Calculated properties

| Formula | Case | Method | Remark | Long-range migration barrier from the deepest site (charge +2) [eV] |
|---|---|---|---|---|
| vacant O site in amorphous In–Ga oxide (In:Ga = 1:2) | 180-atom sample no. 5 | HISS | a learned potential made the glass; not checked against measurements; the highest saddle's energy is only estimated | 1.55 |